First-principles data

Calculations on triclinic CsPuBr2Cl6 (P-1, triclinic) with r2SCAN+rVV10 shifted to the HSE06 gap yield an index of refraction at 589 nm along a principal axis tilted 34° from b of 1.93, a refractive index at 589 nm in a direction 46° from the a axis of 2.04 and a refractive index at 589 nm in a direction 44° from the a axis of 2.34. With r2SCAN+rVV10 shifted to the HSE06 gap, we obtain for Rb2TlScBr6 (R-3) an ordinary refractive index at 589 nm of 1.93 and an index of refraction for c-polarized light (589 nm) of 1.89. With r2SCAN+rVV10 shifted to the HSE06 gap, we obtain for monoclinic PbN2Br2 (C2/m, monoclinic) a n(589 nm) nearly ⊥ ab of 1.94, a refractive index along the b axis at 589 nm of 2.02 and a refractive index at 589 nm in a direction 9° from the a axis of 2.06. Calculations on C<sub>15</sub>H<sub>14</sub>N<sub>3</sub>O<sub>2</sub>Pd (P-1) with r2SCAN+rVV10 shifted to the HSE06 gap yield an index of refraction at 589 nm along a principal axis tilted 43° from b of 1.71, a n(589 nm) at 21° from c of 2.05 and a refractive index at 589 nm in a direction 46° from the a axis of 2.56. With r2SCAN shifted to the HSE06 gap, we obtain for BaPt2P3 (P21/c) a refractive index at 589 nm in a direction 4° from the a axis of 3.37, a n(589 nm) nearly ⊥ ab of 3.58 and a refractive index along the b axis at 589 nm of 3.60. With r2SCAN+U shifted to the HSE06 gap, we obtain for NiZr4(PO4)6 (Pc) a n(589 nm) at 55° from c of 1.69, a refractive index at 589 nm in a direction 20° from the a axis of 1.70 and a refractive index along the b axis at 589 nm of 1.70. With r2SCAN+rVV10 shifted to the HSE06 gap, we obtain for Se<sub>2</sub>O<sub>5</sub> (P2<sub>1</sub>/c) a refractive index at 589 nm in a direction 29° from the a axis of 1.83, a refractive index along the b axis at 589 nm of 1.98 and a n(589 nm) at 27° from c of 2.01. Calculations on CaNb<sub>4</sub>O<sub>11</sub> (P6<sub>3</sub>22) with r2SCAN shifted to the HSE06 gap yield an ordinary refractive index at 589 nm of 2.28 and an index of refraction for c-polarized light (589 nm) of 2.37. Calculations on Rb<sub>4</sub>U<sub>3</sub>O<sub>8</sub>(AsO<sub>4</sub>)<sub>2</sub> (P2<sub>1</sub>/m) with r2SCAN shifted to the HSE06 gap + SOC yield a refractive index along the b axis at 589 nm of 1.81, a n(589 nm) at 3° from c of 1.84 and a refractive index nearly perpendicular to (100) at a wavelength of 589 nm of 1.85. Calculations on Ba<sub>4</sub>RhO<sub>6</sub> (R-3c) with r2SCAN shifted to the HSE06 gap yield an ordinary refractive index at 589 nm of 1.85 and an index of refraction for c-polarized light (589 nm) of 1.81. Calculations on Cs<sub>3</sub>AlTe<sub>3</sub> (P2<sub>1</sub>/c) with r2SCAN+rVV10 shifted to the HSE06 gap yield a refractive index along the b axis at 589 nm of 2.22, a refractive index nearly perpendicular to (100) at a wavelength of 589 nm of 2.24 and a n(589 nm) at 3° from c of 2.28. With r2SCAN shifted to the HSE06 gap, we obtain for ordered Ga<sub>0.5</sub>Al<sub>0.5</sub>P (P-4m2) an ordinary refractive index at 589 nm of 3.07 and an index of refraction for c-polarized light (589 nm) of 3.08.